First-principles data

Compound; System; Functional; Result
cubic diamond (carbon); substitutional sulfur impurity, charge +1, spin 1/2, about C3v symmetry, nucleus: C with 4 C at 1.53 to 1.54 Å, 3.82 Å from the atom with the most spin, mean of 3 alike; DD-PBE0 on HSE06 geometries; "carbon-13 contact hyperfine coupling 16.2 MHz; dipolar ¹³C hyperfine coupling constant T (A∥ = a_iso + 2T) 1.27 MHz; Voronoi spin population of the atom 0.011 electrons"
3C-carborundum; rhodium substituting for silicon, 3C polytype, charge 0, spin 1/2, about C3v symmetry, nucleus: C with 3 Si at 1.87 to 1.89 Å and 1 Rh at 1.99 Å, 1.99 Å from the atom with the most spin, mean of 3 alike; HSE06; "carbon-13 contact hyperfine coupling -2.47 MHz; dipolar ¹³C hyperfine coupling constant T (A∥ = a_iso + 2T) 3.79 MHz; Voronoi spin population of the atom 0.037 electrons; PAW-sphere p spin population of the atom 0.011 electrons"